{"compound": "Y3Rh2In4", "space_group": "P-6", "method": "r2SCAN meta-GGA", "average interband ε₂ between 800 and 2500 nm": 29}
{"compound": "PtAu₆In", "space_group": "Amm2, #38", "method": "r2SCAN meta-GGA", "average interband ε₂ between 800 and 2500 nm": 36}
{"compound": "Pt₃Bi₂S₂", "space_group": "C2/m, #12", "method": "r2SCAN meta-GGA", "average interband ε₂ between 800 and 2500 nm": 26}
{"compound": "Sc₂CoPdC", "space_group": "P4/mmm, #123", "method": "r2SCAN meta-GGA", "average interband ε₂ between 800 and 2500 nm": 28}
{"compound": "La₄GePSe₂", "space_group": "P2/m, #10", "method": "r²SCAN+rVV10", "average interband ε₂ between 800 and 2500 nm": 3.6}
{"compound": "Pd₅P", "space_group": "C2/m, #12", "method": "r2SCAN meta-GGA", "average interband ε₂ between 800 and 2500 nm": 38}
{"compound": "TiPd₂Cu₂", "space_group": "C2/m, #12", "method": "r2SCAN meta-GGA", "average interband ε₂ between 800 and 2500 nm": 27}
{"compound": "Sr₃MgRh₃", "space_group": "Cmcm, #63", "method": "r2SCAN meta-GGA", "average interband ε₂ between 800 and 2500 nm": 27}